[DFT (r2SCAN)] RePSe [P21/c]: density ρ = 9.83 g/cm3, decomposition energy ΔEd (compound minus competing phases) = 129 meV per atom, cohesion energy = 4.81 eV atom⁻¹, density of states at the Fermi level = 0.04 per eV per atom
[r2SCAN+D4] (As₄O₆)(P₄O₉) [R3]: density ρ = 3.24 g/cm3, decomposition energy ΔEd (compound minus competing phases) = 186 meV per atom
[DFT-PBE] BaGdF₅ [C2/c]: density ρ = 4.85 g/cm3, decomposition energy ΔEd (compound minus competing phases) = 74 meV per atom, cohesion energy = 5.55 eV atom⁻¹
[r2SCAN+U+rVV10] Rb₂FeCl₄ [I4/mmm]: density ρ = 3.10 g/cm3, decomposition energy ΔEd (compound minus competing phases) = -7 meV per atom
[DFT-PBE] CaMgSi [Pnma]: density ρ = 2.23 g/cm3, decomposition energy ΔEd (compound minus competing phases) = -82 meV per atom, cohesion energy = 3.10 eV atom⁻¹, density of states at the Fermi level = 0.042 per eV per atom
[DFT (r2SCAN)] KBiSiO5 [P321]: density ρ = 5.32 g/cm3, decomposition energy ΔEd (compound minus competing phases) = 93 meV per atom, cohesion energy = 4.62 eV atom⁻¹
[r2SCAN+rVV10] VO(PO4) [C2/m]: density ρ = 3.35 g/cm3, decomposition energy ΔEd (compound minus competing phases) = 23 meV per atom, cohesion energy = 5.70 eV atom⁻¹
[DFT-PBE] CsPd₂F₅ [Imma]: density ρ = 5.00 g/cm3, decomposition energy ΔEd (compound minus competing phases) = 0 meV per atom, cohesion energy = 3.37 eV atom⁻¹
[DFT (r2SCAN)] ZrGa [I4₁/amd]: density ρ = 6.96 g/cm3, decomposition energy ΔEd (compound minus competing phases) = -56 meV per atom, cohesion energy = 4.99 eV atom⁻¹, density of states at the Fermi level = 0.47 per eV per atom
[r2SCAN+rVV10] CaCrP [P4/nmm]: density ρ = 3.58 g/cm3, decomposition energy ΔEd (compound minus competing phases) = 28 meV per atom, cohesion energy = 4.03 eV atom⁻¹, density of states at the Fermi level = 0.13 per eV per atom
[DFT (r2SCAN)] K₄SrU₃O₁₂ [Im3̄m]: density ρ = 5.80 g/cm3, decomposition energy ΔEd (compound minus competing phases) = -9 meV per atom, cohesion energy = 5.82 eV atom⁻¹
[DFT (r2SCAN)] Na₃GdO₃ [P3̄1m]: density ρ = 4.45 g/cm3, decomposition energy ΔEd (compound minus competing phases) = 167 meV per atom, cohesion energy = 4.35 eV atom⁻¹
[DFT (r2SCAN)] LaOs₄B₄ [P4₂/n]: density ρ = 13.47 g/cm3, decomposition energy ΔEd (compound minus competing phases) = -32 meV per atom, cohesion energy = 7.23 eV atom⁻¹, density of states at the Fermi level = 0.68 per eV per atom
[r2SCAN+U] NaMnVO4 [P-1]: density ρ = 3.52 g/cm3, decomposition energy ΔEd (compound minus competing phases) = 33 meV per atom
[DFT (r2SCAN)] HfO2 [P42/nmc]: density ρ = 10.50 g/cm3, decomposition energy ΔEd (compound minus competing phases) = 48 meV per atom, cohesion energy = 7.77 eV atom⁻¹; vs experiment: HfO2 (phase not stated): density 10.2 g/cm³, cohesive energy 7.815 eV per atom (heats of formation)
[DFT (r2SCAN)] CsAuS₂ [P4/mbm]: density ρ = 5.54 g/cm3, decomposition energy ΔEd (compound minus competing phases) = 4 meV per atom, cohesion energy = 3.22 eV atom⁻¹